LaPd₂Cu₃ in No. 65
functional: DFT-r2SCAN
electron occupation of the 5d subshell per lanthanum atom: 2.1
E_F-referenced center of mass of the occupied La 5d partial DOS: -3.08 eV
electron occupation of the 4f subshell per lanthanum atom: 0.2
E_F-referenced center of mass of the occupied La 4f partial DOS: -2.45 eV
electron occupation of the 4d subshell per palladium atom: 9.4
E_F-referenced center of mass of the occupied Pd 4d partial DOS: -3.20 eV